Simulation summary

When Au2 Mg1 Rh1 (space group I4/mmm, tetragonal) is calculated with r2SCAN meta-GGA, the worst-axis ρ$_{0λ}$ is 12.2 ×10⁻¹⁶ Ω m².
We ran r2SCAN meta-GGA on Au3 Ge1 Mg1 (space group P$\bar{1}$, triclinic) and found that its worst-axis ρ$_{0λ}$ is 27.8 ×10⁻¹⁶ Ω m².
We ran r2SCAN meta-GGA on LaSc2Fe9 (space group R-3m) and found that its worst-axis ρ$_{0λ}$ is 30.9 ×10⁻¹⁶ Ω m² and its transport spin polarisation is 27 %.
When Ge2 Mg1 Ni9 (space group P4/mmm, tetragonal) is calculated with r2SCAN meta-GGA, the worst-axis ρ$_{0λ}$ is 21.1 ×10⁻¹⁶ Ω m² and the transport spin polarisation is 17 %.
When Hf2 Mn1 Zn1 (space group P4/mmm, tetragonal) is calculated with r2SCAN meta-GGA, the worst-axis ρ$_{0λ}$ is 20.8 ×10⁻¹⁶ Ω m².
When Pd1 Rh1 Sn1 Zn1 (space group I$\bar{4}$m2, tetragonal) is calculated with r2SCAN meta-GGA, the worst-axis ρ$_{0λ}$ is 14.3 ×10⁻¹⁶ Ω m².
We ran r2SCAN meta-GGA on Hf3 Ir4 Sc1 (space group Pmmm, orthorhombic) and found that its worst-axis ρ$_{0λ}$ is 17.3 ×10⁻¹⁶ Ω m².
We ran r2SCAN meta-GGA on BaAu6Sn2 (space group P4/mmm) and found that its worst-axis ρ$_{0λ}$ is 21.1 ×10⁻¹⁶ Ω m².
When Pd9 Sc2 Zn1 (space group P4/mmm, tetragonal) is calculated with r2SCAN meta-GGA, the worst-axis ρ$_{0λ}$ is 20.2 ×10⁻¹⁶ Ω m².
We ran r2SCAN meta-GGA on Ge2 La1 Pt2 (space group P2$_1$/m, monoclinic) and found that its worst-axis ρ$_{0λ}$ is 53.3 ×10⁻¹⁶ Ω m².
When Ir2 Y3 Zn9 (space group Immm, orthorhombic) is calculated with r2SCAN meta-GGA, the worst-axis ρ$_{0λ}$ is 25.8 ×10⁻¹⁶ Ω m².
When P1 Sb3 Zr5 (space group P6$_3$/mcm, hexagonal) is calculated with r2SCAN meta-GGA, the worst-axis ρ$_{0λ}$ is 23.8 ×10⁻¹⁶ Ω m².